First-principles data

When W(CH$_{3}$)Br$_{4}$ on W(110) is calculated with rev-vdW-DF2 (remark: some starts fell apart, so it may be short-lived), the longest C-H bond length in the adsorbate is 1.15 angstrom.
We ran r2SCAN on an extra Mo atom in amorphous CaMgSi2O6 (charge +1, Fermi level at mid-gap, mean over cells' lowest sites) (remark: not checked against measurements; a learned potential made the glass) and found that its solution energy with bulk molybdenum as the reference state is 2.32 eV and its solution energy relative to a free Mo atom is -3.29 eV.
When SiH2(NEt2)2 adsorbed on bare GaN(10-10) (coverage 0.55 per nm², intact) is calculated with ωB97M-V//r²SCAN+rVV10 (remark: not checked against measurements; partly dissociated, with a bond stretched by over 18%), the adsorption energy, negative when adsorption is favourable is -4.04 eV.
When a free-standing (001) slab, 2.8 nm thick, of zirconium trialuminide in I4/mmm, No. 139 (19-atomic-layer D023 slab, both terminations Al, each cut 2.14 Å above the adjacent Al/Zr layer below it, 300 K, in-plane current along [010]) is calculated with RPBE on rescaled r²SCAN geometries (remark: not checked against measurements), the width-normalised ballistic conductance for a chemical potential shift of -0.2 eV is 14.4 G₀/nm, the width-normalised ballistic conductance for a chemical potential shift of -0.1 eV is 15.7 G₀/nm, the width-normalised ballistic conductance for a chemical potential shift of +0.1 eV is 17.3 G₀/nm and the width-normalised ballistic conductance for a chemical potential shift of +0.2 eV is 18.3 G₀/nm.
When Al$_{\mathrm{Si}}$-C$_{\mathrm{Si}}$ in 4H-silicon carbide (4H polytype, charge 0, spin 1/2, on the quasi-cubic site of Si and the quasi-cubic site of Si, about C1 symmetry, nucleus: Si with 4 C at 1.87 to 1.94 Å, 1.94 Å from the atom with the most spin) is calculated with PBEsol on HSE06 geometries (remark: the isotropic part lacks core polarization), the isotropic hyperfine interaction with the ²⁹Si nucleus is 13.8 MHz and the ²⁹Si anisotropic hyperfine parameter b (with A∥ = a + 2b) is -1.52 MHz.
We ran DD-r²SCAN on an In$_{\mathrm{P}}$ center in indium(III) phosphide (total spin moment of 0 μB in the +4 charge state and 1 μB in the +3 charge state) (remark: one charge is never the lowest (negative U); such values missed their lab check) and found that its Franck–Condon energy E$_{FC}$ in final charge state +4, from the ground-state geometry of initial charge state +3 is 0.54 eV and its Franck–Condon energy E$_{FC}$ in final charge state +3, from the ground-state geometry of initial charge state +4 is 0.55 eV.
When a Si atom (bonded to 2 O at 1.60 to 1.90 Å, 1 C at 1.90 Å and 1 Si at 2.44 Å; 1.6 Å from the defect's centre; 0.6 Å into the amorphous SiO2 from the interface) at an O vacancy with added H (charge +1; 0.7 Å into the amorphous SiO2 from the interface) in a stack of SiO$_{2}$ film on (11$\bar{2}$0)-oriented 4H-SiC is calculated with r²SCAN ΔSCF on HSE06 geometries (remark: atoms' shifts narrowly missed their lab check; one small model of the interface; the passivant doesn't stay bonded at the defect; the frozen core made Si's shifts 12% too large in test molecules), the change in the same atom's Si 2p binding energy on introducing the defect is 0.54 eV.
We ran DD-r²SCAN + one-dimensional multiphonon theory with HSE06 coupling on a N$_{\mathrm{O}}$ center in hexagonal lanthanum(III) oxide in P$\bar{3}$m1, No. 164 (total spin moment of 1 μB in the +2 charge state and 0 μB in the +1 charge state) (remark: one charge is never the lowest (negative U); the host also self-traps holes; such values missed their lab check badly, and real capture can be far faster) and found that its direct NMP hole capture cross section, 300 K, charge state +1 is 4.9e-21 cm².
When the etch step (*Si)(*SiH)2Si• + BCl3(g) → (*Si)(*SiH)2SiCl + BCl2(g) (the dangling bond taking Cl from BCl3) on H-covered Si(110) with one adatom bound to each topmost Si (periodic slab with a lateral area of 1.25 nm²) is calculated with RPBE//r²SCAN+rVV10 (remark: not checked against measurements), the E$_{ads}$ of the reactant (negative if bound) is 0.13 eV, the energy of reaction for infinitely separated reactants and products is 1.05 eV, the ΔE$_{rxn}$ from isolated reactants to adsorbed products (before desorption) is 1.19 eV and the desorption energy of the gas-phase product is -0.15 eV.
We ran TASK on r²SCAN geometries on P6_3mc ZnO with a substitutional Cd_Zn concentration of 5.9×10²⁰ cm⁻³ (1.39% of Zn sites) (periodic charge-neutral doping, pristine r2SCAN lattice constants, SOC not included) (remark: not checked against measurements) and found that its ΔE$_{V}$ on doping (host-core aligned) is 0.010 eV, its spectral weight retained by the valence band edge is 99 %, its proportion of the VBM wavefunction residing on Cd is 0.3 %, its dopant-induced CB edge shift (host-core reference) is -0.017 eV, its band-unfolding weight of the CBM state is 100 % and its cadmium character of the conduction band edge is 2.0 %.
When a surface Ge atom (bonded to 3 Ge, and to C of the adsorbate; 0.4 Å below the adsorbate-free surface's top heavy atom) beside the adsorbed product of the step InMe3 → InMe2* + Me* on clean (100) surface of germanium with p(2×2) ordering of buckled dimers (surface coverage 0.78 nm⁻²) is calculated with HSE06 ΔSCF on r²SCAN+rVV10 geometries (remark: its lab check passed, but had no case like this; a 3p hole stands in for the 3d one; the product may have lower forms), the Ge 3d5/2 binding energy (referenced to the vacuum level of the adsorbate-free surface, calibrated to one measured line) is 33.91 eV and the E$_{B}$(Ge 3d5/2) − E$_{B}$(substrate Ge 3d5/2) is 0.08 eV.
We ran r²SCAN+rVV10 on rescaled rev-vdW-DF2 geometries on one Sc atom filling a monovacancy 4.6 Å beneath the Ru(10$\bar{1}$0) surface (remark: the same calculation in rev-vdW-DF2 missed its lab check on pure metals) and found that its Sc_Ru defect formation energy with chemical potentials from solid Sc and solid Ru is -0.32 eV.
When the aqueous equilibrium [Mn(H$_{2}$O)$_{6}$]³⁺ + C$_{2}$H$_{4}$O$_{7}$P$_{2}$⁴⁻ ⇌ [Mn(C$_{2}$H$_{5}$O$_{7}$P$_{2}$)(OH)(H$_{2}$O)$_{3}$]⁻ + 2 H$_{2}$O (ligand, in any protonation state: 1-hydroxyethane-1,1-diphosphonate) is calculated with LC-ωPBE-D3(BJ)/SMD//B3LYP-D4 with no outer waters (remark: the same calculation in ωB97M-V/SMD missed its lab check; the method's mean absolute error on like measurements is 10.4 log units), the base-10 logarithm of the binding constant K at 25 °C is 60.8.
When an O atom (bonded to C and Si, and to Cu of the surface; one of 2 alike) of intact adsorbed Si(nPr)(OMe)3 on bare Cu(111) (coverage 0.67 per nm²) is calculated with r²SCAN ΔSCF on r²SCAN+rVV10 geometries (remark: not checked against measurements), the core-level O 1s binding-energy shift (relative to O bonded to C and Si in gaseous Si(nPr)(OMe)3, after adding the adsorbate-free surface's work function) is -0.16 eV.
When the gas-phase dissociative ionization e⁻ + YCl2(NEt2) → YCl2 + NEt2⁺ (rearranged) + 2 e⁻ is calculated with ωB97M-V//ωB97X-D3(BJ) (remark: not checked against measurements), the reaction threshold energy from thermochemistry at 0 K is 8.93 eV.
We ran r2SCAN on a Ga atom (bonded to 4 O at 1.82 to 1.85 Å) in amorphous multicomponent oxide with In, Ga and Zn cations in a mole ratio of 2:3:1 (pristine structure from quench run 4) (remark: such values missed their lab check; a learned potential made the glass) and found that its ⁷¹Ga C_Q is -5.4 MHz and its electric field gradient asymmetry parameter is 0.83.
When the initial complex formed between RhCl3 and N2H4 in the gas phase before the oxidative-addition step that yields Rh(NH2)2Cl3 (S = 0) is calculated with r²SCAN-D4//ωB97X-D3(BJ) (remark: not checked against measurements; a ground state's spin is unsure), the H(298 K) − ΣH(free reactants, 298 K) is -189.4 kJ/mol.
We ran RPBE + harmonic transition-state theory on rescaled r²SCAN geometries and vibrations on H hopping between interstitial positions in tungsten disilicide in I4/mmm, No. 139 (over-barrier hopping only, fastest axis, (001) in-plane, in H$_{2}$ at 1 bar, treated as a dilute solid solution with no compound precipitating) (remark: not checked against measurements) and found that its log10 P (permeability in atoms/m/s, T = 100 °C) is -6.1, its log10 P (permeability in atoms/m/s, T = 400 °C) is 5.3 and its log10 P (permeability in atoms/m/s, T = 800 °C) is 10.5.
When a bilayer of SnSSe (S-Sn-Se from the bottom) in AbC BcA stacking (stacking written from the bottom layer up, anion sites capitalized) is calculated with rev-vdW-DF2 (remark: not checked against measurements), the dipole potential step (upper vacuum relative to lower vacuum) is 605.7 mV, the interlayer shear phonon frequency with the layers treated as rigid is 13.9 1/cm and the interlayer breathing mode frequency in the rigid-layer approximation is 28.1 1/cm.
We ran harmonic transition-state theory on RPBE//rev-vdW-DF2 on the dissociation of adsorbed SiClCH3 into adsorbed CH3 and SiCl on Ni/Si-terminated NiSi(010) (lattice parameters b < a < c) and found that its log10 k$_{f}$(200 °C) in s⁻¹ is 4.3, its log10 k$_{f}$(300 °C) in s⁻¹ is 5.7, its log10 k$_{f}$(400 °C) in s⁻¹ is 6.7 and its log10(k$_{rev}$/s⁻¹) at 300 °C, per site at unit coverages is 2.9.
When an O atom (neighbours Ga at 1.92 Å (which has 4 O), Zn at 1.94 Å (4 O), Zn at 2.00 Å (4 O), Zn at 2.16 Å (4 O)) in amorphous gallium-zinc oxide (2:1 Ga:Zn) (quenched sample no. 4, free of defects, convolved with a 1 eV broadening function, energies calibrated on the observed peak of ZnO) is calculated with r²SCAN with half a core hole (remark: such values missed their lab check; a learned potential made the glass), the O K-edge XANES onset energy at σ = 0.25 Mb is 532.29 eV, the centre of gravity of the oxygen K-edge X-ray absorption spectrum over 528–548 eV is 539.13 eV, the O K-edge XAS peak position (1st of 4 peaks) is 534.9 eV, the photon energy of O K-edge absorption peak 2 of 4 is 539.0 eV, the O K-edge absorption peak energy (3rd of 4 peaks) is 541.5 eV and the energy position of peak 4 of 4 in the O K-edge X-ray absorption near-edge structure is 544.7 eV.
We ran r²SCAN + T-matrix and Boltzmann transport on a Sb$_{\mathrm{Zn}}$ center in indium gallium zinc oxide in R3m, No. 160 (ordered model, q = +2, 1 unpaired electron(s), no phonon–free-carrier scattering, direction-averaged) (remark: this method missed its lab check on dopants that give free carriers; the defect's scattering is probably a little low; leaves out scattering by the defect's spin or reorientation; the real, disordered material conducts heat much less well) and found that its lattice thermal conductivity κ$_{L}$ (300 K, 1e17 defects/cm³) is 23.9 W/m-K, its phonon heat conductivity for 1 × 10¹⁸ defects per cubic centimetre at 300 K is 23.3 W/m-K, its lattice thermal conductivity κ$_{l}$ (300 K, 1e19 defects/cm³) is 20.0 W/m-K, its lattice heat conductivity for 1 × 10²⁰ defects per cubic centimetre at 300 K is 12.5 W/m-K and its lattice part of the thermal conductivity at 300 K with 1 × 10²¹ defects per cm³ is 4.98 W/m-K.
When Be on B's site next to Be on B's site in h-BN in P63/mmc (at the measured lattice, charge +1, spin 3/2, about C1 symmetry, nucleus: N with 2 B at 1.46 Å and 1 Be at 1.67 Å, 2.55 Å from the atom with the most spin) is calculated with HSE06, the isotropic ¹⁴N hfcc is 9.71 MHz, the axial part b of the ¹⁴N hyperfine interaction (A∥ = a$_{iso}$ + 2b) is 10.2 MHz, the ¹⁴N nuclear quadrupole coupling constant is 4.41 MHz, the asymmetry parameter η is 0.46, the spin-up minus spin-down electron count in the atom's Voronoi cell is 0.634 electrons and the s-projected spin magnetization within the atom's PAW sphere is 0.018 electrons.
We ran LAK on r²SCAN geometries on InSb (space group F-43m) doped with 9.0×10²⁰ cm⁻³ Se occupying 6.25% of the Sb sublattice (neutral dopants in a periodic supercell, lattice constants fixed at the undoped r2SCAN+rVV10 values, without SOC) (remark: not checked against measurements; the sampled k-points may miss some valleys) and found that its penetration of the Fermi level into the conduction band of the impurity-free host with as many electrons in a uniform positive background is 0.996 eV.
We ran TASK on substitutional C on an O site with added H near the amorphous HfO$_{2}$/amorphous InGaZn$_{4}$O$_{7}$ interface (depth in a-HfO$_{2}$ = 0.2 Å, relative to interface 1) (remark: one site in one model; the glass itself may hold the carrier; the passivant doesn't stay bonded at the defect; includes a wider rearrangement of the stack; its depth differs with its charge; the same calculation in HSE06 missed its lab check) and found that its ε(+1/-1) − E$_{VBM}$, a-InGaZn$_{4}$O$_{7}$ is 2.04 eV.
We ran optB86b-vdW on a parallel bilayer of MgBr2 on GaSe in AbbA AbC stacking (bottom-up stacking notation, uppercase anions, strained into a commensurate 1×1 cell) (remark: not checked against measurements; sensitive to the choice of valence shells) and found that its energy measured from the AbbA BcA stacking sequence is 59.03 meV per unit cell and its interlayer separation measured between the facing planes of atoms is 3.850 angstrom.
We ran optB86b-vdW on a bilayer of MoSSe (S-Mo-Se from the bottom) on MoSSe (Se-Mo-S from the bottom) in AbA BcB stacking (at -4% biaxial strain, sites lettered from the bottom, anions in capitals) (remark: not checked against measurements) and found that its valence band maximum with respect to the top-surface vacuum level is -5.123 eV and its E$_{C}$ − E$_{vac}$,top is -3.974 eV.
We ran r²SCAN ΔSCF on a Ti atom (bonded to 5 N at 1.97 to 2.12 Å and 1 F at 2.37 Å; bonded to the added F; 2.2 Å into the electrode from the electrode's outer plane) at interstitial F (2.3 Å into the electrode from the electrode's outer plane) in a stack of m-HfO$_{2}$(010) with TiN(001) top and bottom electrodes (remark: atoms' shifts narrowly missed their lab check; one small model of the interface; the stack has a lower, rebuilt form; includes a wider rearrangement of the stack; atoms move off their sites) and found that its change in the same atom's Ti 2p binding energy on introducing the defect is -0.14 eV.
When the reaction Al(N(CH3)2)I* → AlI* + N(CH3)2* on Al/Cu-terminated η2-CuAl(001) (axes b < c < a) is calculated with RPBE//rev-vdW-DF2 (remark: a lower path, on which other bonds change too, may exist), the energy barrier for the surface reaction from the adsorbed initial state is 1.06 eV.
We ran optB88-vdW//rev-vdW-DF2 on an adlayer of NH2 on Al-terminated Ni2Al3(10-11) (1.21 nm² cell) (remark: not checked against measurements; the surface itself rearranges) and found that its mean energy of formation per adsorbate from NH$_{3}$(g) and H$_{2}$(g) at 10.8 per nm² is -1.05 eV, its mean energy of formation per adsorbate from NH$_{3}$(g) and H$_{2}$(g) at 11.6 per nm² is -0.95 eV and its mean energy of formation per adsorbate from NH$_{3}$(g) and H$_{2}$(g) at 13.2 per nm² is -0.81 eV.
We ran r²SCAN+rVV10 on the reaction O-Sc(C5H5)2* + H2O → O-Sc(C5H5)(OH)* + CpH (co-reactant's ligand exchange; following O-H* + ScCp3 → O-Sc(C5H5)2* + CpH; the grafted Sc is bonded to one O and one OH of the surface) on hydroxylated α-cristobalite SiO$_{2}$(101) (single silanols, 4.9 OH/nm²) (periodic cell with a 1.63 nm² cross section) (remark: not checked against measurements) and found that its energy of reaction ΔE$_{r}$ (reactants and products both separated) is 0.37 eV, its overall reaction energy at the most favourable site found (isolated reactants → isolated products) is -0.41 eV, its E(adsorbed products before desorption) − E(separated reactants) is -0.54 eV and its desorption energy of the gas-phase product is 0.91 eV.
When Ge$_{\mathrm{Al}}$-Si$_{\mathrm{Al}}$ in α-aluminium oxide (charge -1, spin 1/2, about C3 symmetry, nucleus: Si with 6 O at 1.77 to 1.87 Å, part of the defect, 3.29 Å from the atom with the most spin) is calculated with DD-PBE0 on HSE06 geometries (remark: this charge is never the stable one), the spin-up minus spin-down electron count in the atom's Voronoi cell is -0.001 electrons.